Compound & Symmetry & Theory & Lightness in the CIE L*a*b* color space & CIELAB a* & CIELAB b* & Metric chroma C*ab \\
\hline
tetragonal BaAgTe2 & P4/nmm, no. 129 & r2SCAN+rVV10 & 50 & -1 & -17 & 17 \\